Simulation summary

Compound  Symmetry  System  Functional  Remark  Result
GaN  -  V_{Ga}–Mg_{Ga} complex, overall spin moment 2 μB when the defect charge is 0, 3 μB when it is -1, metastable arrangement when it is 0  HISS  may be a broken-symmetry spin state; the spin is unsure; the carrier's state changes on the way, so the curve is extrapolated; the carrier changes its orbital on the way; from an extrapolated curve; such barriers missed their lab check, and real ones can be far lower  Eb,n (classical, CC diagram, q = 0 before capture) 1.22 eV
corundum (Al₂O₃)  -  Feᵢ center, overall spin moment 2 μB when the defect charge is +2, 3 μB when it is +1, metastable arrangement when it is +2  HSE06  a lower electronic state was found; such barriers missed their lab check, and real ones can be far lower  Eb,n (classical, CC diagram, q = +2 before capture) 1.05 eV; nonradiative electron capture barrier in the Marcus approximation, charge state +2 before capture 1.07 eV; Eb (Marcus), hole capture, q = +1 1.08 eV
bixbyite In₂O₃  #206  V_{O}–V_{In} complex, indium site having 6 oxygen neighbours, mean distance 2.19 Å, excess of spin-up over spin-down worth 1 μB at charge 0 and 0 μB at charge -1  HSE06  one charge is never the lowest (negative U); the host also self-traps holes; from an extrapolated curve; such barriers missed their lab check, and real ones can be far lower  classical barrier for hole capture at charge state -1 (configuration-coordinate diagram) 0.08 eV
HfZrO₄  #7  Hᵢ–W_{Hf} complex, spin state with total moment 0 μB for defect charge +3 and 1 μB for defect charge +2  HSE06  the pair isn't bound at some charges; the host also self-traps holes; such barriers missed their lab check, and real ones can be far lower  classical barrier for hole capture at charge state +2 (configuration-coordinate diagram) 1.11 eV; Eb (Marcus), hole capture, q = +2 0.94 eV
monoclinic HfO₂  #14  Ta_{Hf}–N_{O} complex, O site in a shell of 4 Hf, mean radius 2.20 Å, charge states +1 and 0 with net moments of 1 μB and 0 μB respectively, the +1 state being metastable  HSE06  one charge is never the lowest (negative U); such barriers missed their lab check, and real ones can be far lower  Eb,n (classical, CC diagram, q = +1 before capture) 2.02 eV; nonradiative electron capture barrier in the Marcus approximation, charge state +1 before capture 2.23 eV